Computed values

C8H18N2Se4 (C2/m)
functional: vdW-DF-C09
orientationally averaged effective hole mass (harmonic average): 2.385 m_e